First-principles data

| Crystal | Space group | System | Method | Remark | Result | experiment |
|---|---|---|---|---|---|---|
| WRuNi2Ge2 | P4mm | - | PET-OMat-S (machine-learned potential) | - | lowest optical phonon at the zone centre (negative if imaginary) 99.04 cm⁻¹ | - |
| Mg2Zn3S5 | Imm2, #44 | +0.5% uniaxial strain parallel to [010] | GGA-PBEsol | - | calculated smallest direct gap 2.424 eV | - |
| CrV2MoN4 | P-3m1 | -1% biaxial strain in the (0001) plane | PET-OMAD-S (machine-learned potential) | - | volume 8 Å³/atom | - |
| HfAu4Zn | C2/m, #12 | - | MACE-MPA-0 (machine-learned potential) | - | bulk modulus 142 GPa | - |
| NaFeSb2O6 | R3 | - | r2SCAN+rVV10 | not the ground state | net moment 0.5 μB/atom | - |
| CdPb3SSe3 | Imm2, #44 | Imm2-ordered, unlike-pair fraction 50% | GGA-PBEsol | - | median energy of the optical transitions 2.516 eV; energy relative to the Amm2 order 9.559 meV/atom | - |
| C4Cl6Ge2O4Ru | P21/c, #14 | at p = 1 GPa | optB88-vdW | doubtful | mean electron mass 4.06 m_e | - |
| HfZr2PdNi3Sb4 | Pm | -0.8% biaxial strain in the (001) plane | GGA-PBEsol | - | volume 19 Å³/atom | - |
| TiWCo4Ag2 | P-4m2 | - | HSE | - | density of states within about 0.2 eV of the Fermi level 0.245 states/eV per atom | - |
| TlGaSSe | P63mc, #186 | - | PBEsol+D3(BJ) | - | calculated band gap 0.2 eV | - |
| NbAu2 | P6/mmm, #191 | ε_biax = -3% in the (11-20) plane | GGA-PBEsol | doubtful | mean Fermi velocity 5.834 10⁵ m/s | - |
| BaCa3Ge4O12 | Pm, #6 | - | GGA-PBEsol | - | mean electron mass 0.47 m_e | - |
| K2HgSiSSe3 | Cm, #8 | - | HSE | - | density 4.158 g/cm³; mean distance to the nearest neighbour 2.516 Å; lattice constant a 7.943 Å; lattice constant b 8.195 Å; lattice constant c 7.362 Å; β of the conventional cell 106.3 ° | - |
| In4AlP2Sb3 | C2 | +1.8% shear strain between [001] and [010] | HSE | - | calculated smallest direct gap 0.896 eV; hole mass (harmonic mean over directions) 0.134 m_e | - |
| TcAuF6 | R-3, #148 | - | WC | - | energy of formation -1.6 eV/atom | - |
| CaTi2In4 | I4/mmm | - | HSE | - | elastic constant C33 130.2 GPa; elastic constant C44 41.61 GPa; Poisson's ratio (Hill average) 0.263; longitudinal speed of sound in a polycrystal 4.543 km/s; transverse speed of sound in a polycrystal 2.577 km/s; elastic Debye temperature 303.8 K | - |
| Ru3Ir2Cu2 | R-3m, #166 | - | rMS-RPBEl | doubtful: it includes the strain energy of another functional's geometry | energy of formation 0.1 eV/atom | - |
| C8H12Cl4N4O2V2 | P-1, #2 | at p = 2 GPa | SCAN+rVV10 | - | net moment 0.1 μB/atom | - |
| Al2Se3 | I41md, #109 | - | HSE | - | calculated smallest direct gap 3.553 eV; shear modulus (Hill average) 17.30 GPa; Young's modulus (Hill average) 42.95 GPa; elastic constant C11 70.50 GPa; elastic constant C12 11.79 GPa; elastic constant C13 10.80 GPa | Al2Se3 (wurtzite, P63mc): band gap 3.1 eV (298 K) |
| GeSnC | I-4m2, #119 | - | r²SCAN | - | energy of formation 0.7 eV/atom | - |
| scheelite-type YVO4 | - | ε = -4.5% along [001], all other strain components zero | GGA-PBEsol | doubtful | mean electron mass 3.12 m_e | - |
| BaPtBiO6 | P-31c, #163 | - | r²SCAN | - | density 7.129 g/cm³; mean distance to the nearest neighbour 2.074 Å; lattice constant a 5.462 Å; lattice constant c 11.49 Å | - |
| TiSiC2 | P63mc | - | PET-OMAD-S (machine-learned potential) | - | energy of formation -0.1 eV/atom | - |
| ZrSi3O8 | Cmmm, #65 | - | DD-PBE0 | - | calculated smallest direct gap 5.474 eV | - |
| Pt7Ni | Fm-3m | -2% uniaxial strain along [111] | GGA-PBEsol | - | net moment 0.2 μB/atom | - |
| Ir4SiGe | Pmn21, #31 | - | GGA-PBEsol | - | density of states within about 0.4 eV of the Fermi level 0.514 states/eV per atom; shear modulus (Hill average) 108.8 GPa; Young's modulus (Hill average) 290.5 GPa; Poisson's ratio (Hill average) 0.335; longitudinal speed of sound in a polycrystal 5.003 km/s; transverse speed of sound in a polycrystal 2.491 km/s | - |
| Sc2InS | R3m, #160 | - | GGA-PBEsol | - | energy of formation -1.2 eV/atom | - |
| InGa2Al3As6 | P3m1, #156 | - | WC | - | volume 24 Å³/atom | - |
| PbCdS2 | P3m1, #156 | at the lattice parameters of PbCdSe2 | DFT-LDA | doubtful: a control may not isolate what it is meant to, or may not be quite as described | mean electron mass 0.42 m_e | - |
| YScCO | P63mc | - | HSE06+BSE | - | median energy of the optical transitions 4.534 eV | - |
| RuAg | Pm-3m, #221 | - | GGA-PBEsol | - | density of states within about 0.2 eV of the Fermi level 1.449 states/eV per atom; mean Fermi velocity 3.739 10⁵ m/s | - |
| Fr2KScCl6 | Fm-3m, #225 | - | PET-MAD-S 1.6 (machine-learned potential) | - | volume 33 Å³/atom | - |